diamond(100)-(2×1), with one H on each dimer atom, after replacing 4.0 H per nm² by F, removal of one surface atom as CF2(g), surface unit cell of 1.01 nm² by rev-vdW-DF2//r²SCAN+rVV10 (remark: not checked against measurements; an upper bound) => lowest removal energy found among the sites, with any ligands supplied by the surface 8.66 eV